HfNi2Si2 (I4/mmm) was studied in r2SCAN, where its maximum ρλ over the transport axes equals 11.8 ×10⁻¹⁶ Ω m². Within r2SCAN, Al2CrZr6 (#189) is found to have a maximum ρλ over the transport axes of 45.4 ×10⁻¹⁶ Ω m².